DFT results

DFT (PBEsol) predicts that the band of the C-O stretch of O bonded to C and two Mo (the lower in wavenumber of 2 such; one mode per cell) at the reacting site after the step W(CO)6 → W(CO)5* + CO* on bare (110)-oriented Mo (in-plane cell area of 1.1 nm²) (remark: such values missed their lab check in r2SCAN+rVV10; the product may have lower forms) has a harmonic frequency of 1078 cm-1.